Simulation summary

Task: estimate the MS1 result for a neutral Ge vacancy in alpha-cristobalite GeO2 (P41212) (24-atom cell).
Answer: total spin moment ms of the cell 4 μ_B and highest spin magnetic moment among all atomic sites 0.857 μ_B

Q: What does LDA+U give for Zn substituting for Ta in ferroelectric LiTaO3 (R3c) (1 in 8)?
A: The total spin moment ms of the cell is 3 μ_B and the highest spin magnetic moment among all atomic sites is 0.725 μ_B.

Task: estimate the DFT (r2SCAN) result for V₃Ag₂ (I4/mmm, tetragonal).
Answer: V/N 14.9 Å^3/atom

Task: estimate the TPSS result for Si(Ga) (next to 4 N) in Ga₃AlN₃As (Cm, monoclinic) (16.7% Si).
Answer: average DOS within approximately ±0.4 eV of the Fermi level 0.083 states/eV per atom

Task: estimate the HSE06+D3 result for a sheet of W2S2SeTe (Cm) (2 layers) (remark: doubtful).
Answer: ionization energy 6.20 eV

Task: estimate the r2SCAN+SOC result for neutral V(Pd) (site 2 of 5) in ZrPd₁₄Au (P4/mmm, tetragonal) (32-atom cell).
Answer: average DOS within approximately ±0.4 eV of the Fermi level 1.101 states/eV per atom

Q: What does HSEsol give for Si(Ga) in InGeGaTe₃ (P3m1, trigonal) (1 in 4) (remark: doubtful)?
A: The average DOS within approximately ±0.4 eV of the Fermi level is 0.289 states/eV per atom.

Q: What does MS0 give for the MgAg₂SiS₄(100) surface (I4̄2m, tetragonal) (13.7 Å film)?
A: The conduction band minimum below the vacuum level is 4.72 eV.

Q: What does DFT (PBEsol) give for Cr₃Fe (R3̄m, rhombohedral)?
A: The softest optical mode frequency at q = 0 (negative if unstable) is 142.9 cm-1.

Task: estimate the DFT (r2SCAN) result for a neutral In-on-Sc antisite in Sc2Ru3In (Cmmm) (24-atom cell).
Answer: mean radial displacement of the defect's first coordination shell (positive outward) -0.001 Å and maximum host-atom displacement Δr_max 0.058 Å

Task: estimate the DFT-LDA result for InAlS₃ (C2/m, monoclinic).
Answer: average electron effective mass 0.22 m_0

Task: estimate the MS-B86bl result for As substituting for Te in MgCd2HgTe4 (I-4) (1 in 16) (remark: doubtful).
Answer: total spin moment ms of the cell 0.252 μ_B and highest spin magnetic moment among all atomic sites 0.051 μ_B